| crystal | case | functional | remark | equilibrium trap charge state with E_F at E_v of Si [e] | stable charge q with the Fermi energy at the bottom of the Si conduction band [e] |
|---|---|---|---|---|---|
| interstitial H near the interfaces of the Hf0.5Zr0.5O2/SiO2 stack on Si(001) | d = 2.3 Å into a-Hf0.5Zr0.5O2 from the first SiO2/Hf0.5Zr0.5O2 interface (interface 2), 1×O in the +1 state, 2×Hf in the -1 state | DFT-r2SCAN | one site in one model; shallow levels aren't counted; includes a wider rearrangement of the stack | 1 | -1 |